strained cells' stresses (r²SCAN) run on Ga2Al4O9 (C2/c, No. 15), temperature: 300, bands: hse06, carriers: holes, doping: 19 finished: longitudinal (P-wave) modulus fed into AMSET = 437 GPa
strained cells' stresses (r²SCAN+rVV10) run on BaAl2Te4 (I422, No. 97), temperature: 300, carriers: electrons, doping: 19 finished: longitudinal (P-wave) modulus fed into AMSET = 50 GPa
strained cells' stresses (r²SCAN+rVV10) run on LuAgSe2 (P-3m1), temperature: 300, carriers: holes, doping: 19 finished: longitudinal (P-wave) modulus fed into AMSET = 97 GPa
strained cells' stresses (r²SCAN) run on Rb2CaBiI (P4/nmm, No. 129), temperature: 300, bands: hse06, carriers: electrons, doping: 19 finished: longitudinal (P-wave) modulus fed into AMSET = 21 GPa
strained cells' stresses (r²SCAN+rVV10) run on TlScSe2 (R-3m, No. 166), temperature: 600, bands: hse06, carriers: electrons, doping: 19 finished: longitudinal (P-wave) modulus fed into AMSET = 91 GPa
strained cells' stresses (r²SCAN) run on magnesium orthogermanate (Imma, No. 74), temperature: 300, bands: hse06, carriers: electrons, doping: 19 finished: longitudinal (P-wave) modulus fed into AMSET = 275 GPa
strained cells' stresses (r²SCAN) run on AcAl2H (P3m1, No. 156), temperature: 300, bands: hse06, carriers: holes, doping: 19 finished: longitudinal (P-wave) modulus fed into AMSET = 130 GPa
strained cells' stresses (r²SCAN) run on lithium hydride (P6_3/mmc, No. 194), temperature: 600, bands: hse06, carriers: holes, doping: 20 finished: longitudinal (P-wave) modulus fed into AMSET = 85 GPa
strained cells' stresses (r²SCAN) run on LaRuH5 (Immm, No. 71) finished: longitudinal (P-wave) modulus fed into AMSET = 148 GPa
r²SCAN run on tetragonal zirconium oxysulfide (P4/nmm, No. 129), temperature: 300, carriers: holes, doping: 19 finished: longitudinal (P-wave) modulus fed into AMSET = 304 GPa
strained cells' stresses (r²SCAN+rVV10) run on CaSnTe2 (R-3m, No. 166), temperature: 300, carriers: holes, doping: 19 finished: longitudinal (P-wave) modulus fed into AMSET = 78 GPa
strained cells' stresses (r²SCAN) run on CuZn2AlS4 (I-4), temperature: 300, bands: hse06, carriers: holes, doping: 19 finished: longitudinal (P-wave) modulus fed into AMSET = 133 GPa
strained cells' stresses (r²SCAN+rVV10) run on LuCuCd2Se4 (R3m, No. 160) finished: longitudinal (P-wave) modulus fed into AMSET = 86 GPa
strained cells' stresses (r²SCAN+rVV10) run on ZnBeI4 (I-4, No. 82), temperature: 300, bands: hse06, carriers: holes, doping: 19 finished: longitudinal (P-wave) modulus fed into AMSET = 29 GPa
strained cells' stresses (r²SCAN) run on GaPN2 (P2_1, No. 4) finished: longitudinal (P-wave) modulus fed into AMSET = 251 GPa
r²SCAN run on ZnGa2P4 (P2_1, No. 4), temperature: 300, carriers: holes, doping: 19 finished: longitudinal (P-wave) modulus fed into AMSET = 144 GPa
strained cells' stresses (r²SCAN+rVV10) run on SiBrCl (P2_1/m, No. 11), temperature: 300, carriers: holes, doping: 19 finished: longitudinal (P-wave) modulus fed into AMSET = 20 GPa
strained cells' stresses (PBEsol) run on KHoS2 (P6_3/mmc, No. 194), temperature: 300, carriers: holes, doping: 19 finished: longitudinal (P-wave) modulus fed into AMSET = 88 GPa
strained cells' stresses (r²SCAN+rVV10) run on GaSi6SCl (P3m1), temperature: 300, bands: hse06, carriers: electrons, doping: 19 finished: longitudinal (P-wave) modulus fed into AMSET = 80 GPa
strained cells' stresses (r²SCAN+rVV10) run on tetragonal lead titanate (P4mm, No. 99), temperature: 300, bands: hse06, carriers: holes, doping: 19 finished: longitudinal (P-wave) modulus fed into AMSET = 160 GPa
strained cells' stresses (r²SCAN) run on ZnBe4Se5 (R3m, No. 160), temperature: 300, bands: hse06, carriers: holes, doping: 19 finished: longitudinal (P-wave) modulus fed into AMSET = 139 GPa
strained cells' stresses (r²SCAN+rVV10) run on AlSn2TaO6 (R3), temperature: 300, carriers: holes, doping: 19 finished: longitudinal (P-wave) modulus fed into AMSET = 86 GPa
strained cells' stresses (r²SCAN+rVV10) run on Ge2TeSe (P6_3mc, No. 186), temperature: 600, bands: hse06, carriers: holes, doping: 19 finished: longitudinal (P-wave) modulus fed into AMSET = 60 GPa
strained cells' stresses (r²SCAN+rVV10) run on β-magnesium hydride (Pa-3, No. 205), temperature: 300, carriers: holes, doping: 19 finished: longitudinal (P-wave) modulus fed into AMSET = 117 GPa